| crystal | symmetry | system | method | result |
|---|---|---|---|---|
| Mn₂Te₃(2-1-12) slab | P-31c, trigonal | - | r²SCAN | work function 5.02 eV |
| CoMnSe₃ | Pmn2₁, orthorhombic | - | r²SCAN+rVV10 | ρ 6.45 g cm⁻³; decomposition energy (negative if stable) 38 meV per atom; cohesive energy per atom 3.86 eV/atom; density of states at the Fermi level 0.19 per eV per atom |
| GaTi3O6 | C2 | - | r²SCAN+U | largest atomic magnetic moment 0.67 μ_B; μ0M 0.00 T; magnetic energy difference ΔE = E_other − EFM (lowest-energy other order) -4 meV per magnetic atom |
| Ag₂PtHfO₅ | P2₁/m, monoclinic | - | r²SCAN | heat of formation -1.43 eV/atom |
| FeRhIn6 | Pmn21 | (100) surface | r²SCAN | specific surface energy 0.88 J m-2 |
| Li₂Cu₂O₃ | P2₁/m, monoclinic | - | r²SCAN | ρ 4.52 g cm⁻³; decomposition energy (negative if stable) 33 meV per atom; cohesive energy per atom 4.08 eV/atom |
| Ba₄Sr₂Sn₃Tc₃O₁₈ | P4/mmm, tetragonal | - | HSE06 | magnetic moment per atom 0.00 μB per atom |
| Pd₅As₃ | Imm2, orthorhombic | - | r²SCAN+rVV10 | heat of formation -0.35 eV/atom |
| Ba₅CuC₂O₂ | P2/m, monoclinic | - | r²SCAN | atomic volume 25.6 Å3/atom |
| Rh₂Si₂Se | P-3m1, trigonal | - | r²SCAN+rVV10 | ρ 7.00 g cm⁻³; decomposition energy (negative if stable) 219 meV per atom; cohesive energy per atom 5.33 eV/atom; density of states at the Fermi level 0.31 per eV per atom |
| MgGa2GeO6 | P2/c | - | r²SCAN | ρ 5.18 g cm⁻³; decomposition energy (negative if stable) 2 meV per atom; cohesive energy per atom 5.05 eV/atom |
| GeO₂(100) slab | Fd-3m, cubic | - | r²SCAN | specific surface energy 1.06 J m-2 |